First-principles data

DFT-r2SCAN run on Fe1 Ga1 Mn1 V1 (F-43m, no. 216) finished: universal anisotropy factor AU = 27
DFT-r2SCAN run on Cu1 Mn2 Ti3 (P4/mmm, no. 123) finished: universal anisotropy factor AU = 0.71
DFT-r2SCAN run on Y4RhBi (P21/m) finished: universal anisotropy factor AU = 1.6
DFT-r2SCAN run on Cu1 Si1 Zr4 (P4/mcc, no. 124) finished: universal anisotropy factor AU = 0.40
DFT-r2SCAN run on Mn3 Mo1 V2 (P4/mmm, no. 123) finished: universal anisotropy factor AU = 0.38
DFT-r2SCAN run on Ca3 Ni4 Sn4 (I-43m, no. 217) finished: universal anisotropy factor AU = 0.55
DFT-r2SCAN run on V2WFe (P4/mmm) finished: universal anisotropy factor AU = 0.60
r2SCAN+rVV10 run on Cu3 Te4 W1 (P-43m, no. 215) finished: universal anisotropy factor AU = 0.90
DFT-r2SCAN run on AgMn2S4 (Fd-3m) finished: universal anisotropy factor AU = 2.2
DFT-r2SCAN run on CoIn5 (I4/mcm) finished: universal anisotropy factor AU = 0.44
DFT-r2SCAN run on Ca2 Ir5 Si4 (Fmmm, no. 69) finished: universal anisotropy factor AU = 0.46
DFT-r2SCAN run on Ca1 Mg5 Y2 (I4/mmm, no. 139) finished: universal anisotropy factor AU = 6.1
DFT-r2SCAN run on Ge1 Ti3 (Cmcm, no. 63) finished: universal anisotropy factor AU = 0.48
DFT-r2SCAN run on Ag3 Ba2 In5 (P-4m2, no. 115) finished: universal anisotropy factor AU = 0.14
DFT-r2SCAN run on Pt1 Ti1 V2 (Ama2, no. 40) finished: universal anisotropy factor AU = 0.09
DFT-r2SCAN run on monoclinic LaCu₆ finished: universal anisotropy factor AU = 0.56
DFT-r2SCAN run on Al2 Cu2 Hf2 Ni1 Pd1 (P-4m2, no. 115) finished: universal anisotropy factor AU = 0.77
DFT-r2SCAN run on Ca2Pd4CuSb3 (P-4m2) finished: universal anisotropy factor AU = 0.96
r2SCAN+rVV10 run on Ir1 La6 Te5 (C2/m, no. 12) finished: universal anisotropy factor AU = 0.94
DFT-r2SCAN run on La1 Mg4 Y5 (P4/mmm, no. 123) finished: universal anisotropy factor AU = 2.8
DFT-r2SCAN run on Au1 C2 In1 Zr4 (P-6m2, no. 187) finished: universal anisotropy factor AU = 0.96
DFT-r2SCAN run on Al1 Fe1 Ti1 (Cmcm, no. 63) finished: universal anisotropy factor AU = 0.92
DFT-r2SCAN run on Ca1 Ru4 Y1 (F-43m, no. 216) finished: universal anisotropy factor AU = 0.20
DFT-r2SCAN run on Cu1 Hf1 N1 Ti2 (P4/mmm, no. 123) finished: universal anisotropy factor AU = 0.27